{"formula": "Sn7Y3", "sg": "Cmmm", "case": "neutral tin-site vacancy (V_Sn) (site 2 of 4), 30-atom simulation cell", "xc": "r2SCAN+D3(BJ)-ATM", "electronic density of states near the Fermi level (within about 0.4 eV) [states/eV per atom]": 0.419}
{"formula": "In2Ga3AsSb4", "sg": "Imm2", "case": "neutral Ga-on-In antisite (next to 2 As and 2 Sb), 30-atom cell, from the pure elements", "xc": "r2SCAN+D3(BJ)", "formation energy E_f [eV]": 0.00}
{"formula": "ZrNbSb", "sg": "I4/mmm", "case": "(001) surface, 7.4 Å film", "xc": "r2SCAN meta-GGA", "surface energy γ [J/m^2]": 0.99}
{"formula": "ZrHfCN", "sg": "P3m1", "case": "sulfur at the nitrogen position (S_N) (site 1 of 3), substituted fraction x = 1/9", "xc": "DFT (PBEsol)", "electronic density of states near the Fermi level (within about 0.4 eV) [states/eV per atom]": 0.241}
{"formula": "LaIr2Al3", "sg": "Cmcm", "xc": "DFT (PBEsol)", "lowest optical phonon frequency at Γ (imaginary shown as negative) [cm^-1]": 70.73}
{"formula": "C49-TiSi2", "case": "neutral titanium-site vacancy (V_Ti), 30-site supercell, μ_Ti at the Ti-rich limit", "xc": "HSE06 hybrid DFT", "remark": "doubtful: it includes the strain energy of another functional's geometry", "formation energy E_f [eV]": 3.15}
{"formula": "carbon nitride imide (HC2N3)", "case": "(110)-oriented surface, 11.6 Å thick layer", "xc": "r2SCAN+D3(BJ)-ATM", "electron affinity [eV]": 3.46}
{"formula": "VIn2O5", "sg": "Cmcm", "xc": "r2SCAN+D3(BJ)-ATM", "heat of formation [eV atom⁻¹]": -2.07}
{"formula": "AlCuPt2", "sg": "I4/mmm", "xc": "SOGGA", "electronic density of states near the Fermi level (within about 0.2 eV) [states/eV per atom]": 0.247, "average electron speed at the Fermi level [10⁵ m/s]": 9.442}
{"formula": "Ag2PtSr5", "sg": "P-1", "case": "palladium at the platinum position (Pd_Pt), substituted fraction x = 1/4", "xc": "GAM", "remark": "doubtful: it includes the strain energy of another functional's geometry", "energy of substitution [eV]": 0.55}
{"formula": "Nb6C5N", "sg": "P-31m", "case": "neutral carbon-site vacancy (V_C) (site 1 of 3), 36-atom cell, μ_i = μ_i(pure element)", "xc": "r2SCAN meta-GGA", "formation energy E_f [eV]": 0.58}
{"formula": "MgTi3O6", "sg": "R-3", "case": "(11-20) surface, 7.7 Å film", "xc": "r2SCAN meta-GGA", "E_vac − E_VBM [eV]": 4.10}
{"formula": "AgPt", "sg": "R-3m", "case": "(10-11)-oriented surface, 4.8 Å thick layer", "xc": "HSEsol", "work function Φ [eV]": 5.17}
{"formula": "CsKSiH6", "sg": "F-43m", "case": "Sb substituting for Si, 1 in 8", "xc": "r2SCAN+D3(BJ)-ATM", "energy of substitution [eV]": 3.37}
{"formula": "Ge2SeTe", "sg": "Cm", "case": "(010) surface, 4.0 Å film", "xc": "HSE06 hybrid DFT", "⟨d_NN⟩ [Å]": 2.605, "slab thickness between the outermost nuclei [Å]": 1.964, "shortest interatomic distance d_min [Å]": 2.557}
{"formula": "In5Rh4Ir", "sg": "P4/mmm", "case": "(101)-oriented surface, 12.2 Å thick layer", "xc": "HSE06 hybrid DFT", "work function Φ [eV]": 3.76}
{"formula": "Cu2PrGe2", "sg": "I4/mmm", "case": "(100)-oriented surface, 4.1 Å thick layer", "xc": "SevenNet-l3i5 (machine-learned potential)", "surface energy γ [J/m^2]": 1.18}
{"formula": "Al4GaIn3P8", "sg": "P3m1", "case": "zinc at the gallium position (Zn_Ga), substituted fraction x = 1/4", "xc": "DFT-LDA", "theoretical widest band gap in the vicinity of the Fermi level [eV]": 1.034, "theoretical HOMO-LUMO gap [eV]": 0.000}
{"formula": "Ta2InSe2S2", "sg": "Imm2", "case": "(100) surface, 8.5 Å film", "xc": "HSE06 hybrid DFT", "electronic density of states near the Fermi level (within about 0.2 eV) [states/eV per atom]": 0.259}
{"formula": "β-TiAl2O5", "sg": "Cmcm", "case": "ruthenium at the titanium position (Ru_Ti), 16.7% Ru doping", "xc": "DFT (PBEsol)", "M_tot per cell [μ_B]": 2}
{"formula": "Mg3Zn8Al", "sg": "R3m", "xc": "AM05", "electronic density of states near the Fermi level (within about 0.4 eV) [states/eV per atom]": 0.300}
{"formula": "Sr2In2Al", "sg": "C2/m", "xc": "r2SCAN meta-GGA", "unit cell dimension a [Å]": 11.99, "length of lattice vector b [Å]": 4.840, "c-axis length [Å]": 12.04}
{"formula": "Zn4MgSe4Te", "sg": "Imm2", "case": "(010)-oriented surface, 4.1 Å thick layer", "xc": "r2SCAN meta-GGA", "E_vac − E_VBM [eV]": 5.69}
{"formula": "BiLaO4", "sg": "C2/c", "case": "(001)-oriented surface, 4.1 Å thick layer", "xc": "HSE12", "electron affinity [eV]": 4.08}
{"formula": "kyanite (Al2SiO5)", "case": "mercury at the aluminum position (Hg_Al) (site 2 of 4), substituted fraction x = 1/8", "xc": "TASK", "theoretical widest band gap in the vicinity of the Fermi level [eV]": 4.768, "theoretical HOMO-LUMO gap [eV]": 0.383, "experiment": "undoped Al2SiO5 (kyanite, P-1): band gap = 9.4 eV (300 K, normal-incidence specular reflectance)"}
{"formula": "AlFeMnMo", "sg": "F-43m", "case": "(110)-oriented surface, 4.1 Å thick layer", "xc": "r2SCAN meta-GGA", "remark": "doubtful", "work function Φ [eV]": 4.78}
{"formula": "In3AsSb2", "sg": "Cm", "case": "neutral indium-on-arsenic antisite defect (In_As) (5-fold site), 24-atom simulation cell", "xc": "vdW-DF2", "electronic density of states near the Fermi level (within about 0.4 eV) [states/eV per atom]": 0.387}
{"formula": "Al2Ru", "sg": "I4/mmm", "xc": "r2SCAN meta-GGA", "heat of formation [eV atom⁻¹]": -0.76}
{"formula": "Mo6Nb5Ti", "sg": "Immm", "xc": "r2SCAN meta-GGA", "electronic density of states near the Fermi level (within about 0.4 eV) [states/eV per atom]": 0.861}
{"formula": "GaPd2Sr2", "sg": "Fdd2", "case": "(100)-oriented surface, 10.1 Å thick layer", "xc": "r2SCAN meta-GGA", "work function Φ [eV]": 2.92}
{"formula": "ordered HfS1.6Se0.4", "case": "neutral selenium-site vacancy (V_Se) in a sheet, 30-atom cell, μ_i = μ_i(pure element)", "xc": "r2SCAN+D3(BJ)", "remark": "doubtful: it includes the strain energy of another functional's geometry", "formation energy E_f [eV]": 3.95}
{"formula": "Pd5Se2", "sg": "C2/c", "xc": "HSE06 hybrid DFT", "remark": "doubtful: it includes the strain energy of another functional's geometry", "heat of formation [eV atom⁻¹]": -0.34}